DFT results

| Formula | Symmetry | Case | Functional | Remark | Largest local magnetic moment (spin contribution) [μ_B] |
|---|---|---|---|---|---|
| manganese iron indium oxide (MnFeIn4O8) | No. 216 | - | DFT (LDA) | not the ground state | 3.930 |
| gallium iron selenide (Ga15FeSe16) | No. 156 | - | PBE+D3(BJ) | - | 2.819 |
| cesium chromium fluoride (CsCrF4) | No. 189 | - | DFT-PBE | - | 2.717 |
| EuS | Fm-3m | - | DFT-PBEsol | - | 6.534 |
| ordered Mg2Si0.5Ge0.5 | No. 123 | neutral vacancy on the germanium sublattice (V_Ge), supercell size: 24 atoms | DFT (LDA) | - | 0.000 |
| RbH2CdOI3 | No. 9 | substitutional nitrogen on the oxygen site (N_O), 1 out of 4 | DFT-PBEsol | doubtful | 0.513 |
| ordered WS1.75Se0.25 | No. 156 | neutral vacancy on the tungsten sublattice (V_W) (site 1 of 4), supercell size: 48 atoms | DFT-PBE | - | 0.000 |
| AuBe5-type ZrNi5 | F-43m | Pd substituting for Ni (6-fold site), 5% Pd | DFT-PBE | - | 0.294 |
| ordered Mg0.5Zn0.5O | No. 156 | substitutional nitrogen on the oxygen site (N_O) (site 1 of 8), dopant: N, 4.17% | DFT-PBE | doubtful | 0.433 |
| gallium aluminum phosphide (Ga2AlP3) | No. 156 | neutral vacancy on the gallium sublattice (V_Ga) (site 1 of 2), supercell size: 24 atoms | rSCAN | - | 0.224 |
| AgCrSSe | No. 160 | - | DFT-PBE | - | 2.752 |
| Co4AlSiO8 | No. 216 | - | HSE03 | - | 2.772 |